DFT results

At the DFT (r2SCAN) level, Ga2Rh4MgY (P4/mmm, No. 123) shows a real part of the dielectric function at 633 nm of 3.6 and an imaginary permittivity ε″ at 633 nm of 23.
At the DFT (r2SCAN) level, Al8CuZr2 (P4/mmm, No. 123) shows a real part of the dielectric function at 633 nm of -2.4 and an imaginary permittivity ε″ at 633 nm of 18.